CoCp(CO)2 adsorbed on amorphous HfO2 with 6.7 OH per nm² (molecular adsorption, coverage 0.84 nm⁻²) was studied in r²SCAN+rVV10 (remark: one small patch, and a learned potential made the glass), where its shortest bond from adsorbate O to surface Hf equals 3.06 Å, its shortest H-bond distance r(H···O), surface-donated equals 1.99 Å, its largest change in Co-C bond length on adsorption equals 0.036 Å and its largest C-C bond length change, adsorbed minus free molecule equals 0.026 Å.